Computed values

monoclinic HfO<sub>2</sub>(010) sandwiched between W(110) electrodes with 5.6 additional O atoms/nm², W atom (bonded to 1 N at 1.97 Å, 1 O at 2.09 Å and 8 W at 2.75 to 3.29 Å; bonded to the added N; in the electrode's outer plane) at interstitial N (1.7 Å into the monoclinic HfO2(010) from the electrode's outer plane) in a stack by PBEsol ΔSCF on r2SCAN geometries (remark: atoms' shifts narrowly missed their lab check; one small model of the interface; atoms move off their sites) -> core-level W 4f7/2 binding energy (from the Fermi level, calibrated to one measured line) 31.38 eV, core-level W 4f binding-energy shift (relative to the mean line inside the electrode without the defect) 0.24 eV, initial-state part of the W 4f shift (relative to the mean line inside the electrode without the defect) 0.31 eV, final-state (screening) part of the W 4f shift (relative to the mean line inside the electrode without the defect) -0.07 eV
AlN, H<sub>i</sub> defect, q = 0, S = 1/2, approximately C_3v symmetry by HSE06 (remark: this charge is never the stable one) -> net spin on all the Al atoms 0.07 electrons, net spin on all the H atoms 0.54 electrons, net spin on all the N atoms 0.39 electrons
bare (010)-oriented β-Ga<sub>2</sub>O<sub>3</sub> surface, surface O atom (bonded to H and 2 Ga; donating an H bond to O; 0.2 Å below the adsorbate-free surface's top heavy atom) beside reacted hexafluoroacetylacetone (enol) (split into C5HF6O2 (on Ga and O) and H (on O)), surface coverage 0.73 nm⁻² by r2SCAN ΔSCF on r2SCAN+rVV10 geometries (remark: its lab check passed, but had no case like this; the surface is metastable, as it has a lower form; other products may be lower) -> core-level O 1s binding energy (from the vacuum level of the adsorbate-free surface, calibrated to one measured line) 537.74 eV, core-level O 1s binding-energy shift (relative to the substrate's own line) 1.40 eV, initial-state part of the O 1s shift (relative to the substrate's own line) 0.71 eV, final-state (screening) part of the O 1s shift (relative to the substrate's own line) 0.69 eV
aqueous-phase oxidation of InCl<sub>2</sub>(H<sub>2</sub>O)-AsH<sub>2</sub> (a model cluster for InAs) with H<sub>2</sub>O<sub>2</sub> at the In-As bond, stepwise oxidative pathway, 1 M etchant, 3 added explicit waters by ωB97M-V/C-PCM//B3LYP-D4 (remark: this method missed its lab check; includes the metal's uptake of water; the metal may hold too few waters) -> Gibbs energy of the reactant complex relative to the separated reactants (25 °C) 17.3 kJ/mol, Gibbs energy of the intermediate relative to the separated reactants (with the bond whole and no new group other than water on the metal after the oxidant has split, 25 °C) -231.9 kJ/mol, Gibbs energy of the product complex relative to the separated reactants (25 °C) -258.7 kJ/mol
an isolated pair of neutral Fe and Sr atoms, lowest electronic state found, spin-unrestricted by scalar-relativistic Hartree-Fock (remark: unlike r2SCAN's) -> net number of unpaired spins (0.35 Å apart) 4, net number of unpaired spins (0.5 Å apart) 0.00, net number of unpaired spins (0.8 Å apart) 2, net number of unpaired spins (1.2 Å apart) 2, net number of unpaired spins (1.3 Å apart) 2, net number of unpaired spins (1.4 Å apart) 2
the aqueous cleavage of the Si-O bond of Si(OSiH3)2F-OSiH3 (a cluster model of SiO2) by water (helped by NH3), 3 further explicit waters, etchant at 1 mol/L, associative path by ωB97M-V/SMD//B3LYP-D4 (remark: this method missed its lab check) -> electronic energy of the third transition state relative to the separated reactants (Si-O breaks and H transfer) -16.8 kJ/mol, electronic energy of the product complex relative to the separated reactants -57.5 kJ/mol
CoAl (Pm-3m, cubic), F bound to the Co vacancy, F coordinated by 1 Co and 4 Al, vacancy formation energy included, F from HF releasing H<sub>2</sub>, removed Co referenced to elemental Co by r2SCAN+rVV10 on rescaled r2SCAN geometries (remark: not checked against measurements; run without spin, though r2SCAN would give the crystal moments) -> solution energy (without zero-point energy) 2.42 eV, solution energy (with zero-point energy from r2SCAN) 2.34 eV
bilayer van der Waals heterostructure of ZrS<sub>2</sub> on GaSe with parallel AbbA BcA stacking, anion positions in capital letters, lowest plane first, strained to remove the lattice mismatch by r2SCAN+rVV10 (remark: not checked against measurements) -> interlayer spacing between the facing atomic planes 3.152 Å, electrostatic potential step (vacuum above minus below) -55.9 mV, interlayer shear mode of rigid layers 16.2 cm-1, interlayer breathing mode of rigid layers 32.6 cm-1, electron transfer from the lower layer to the upper 1.87 ×10¹² cm⁻²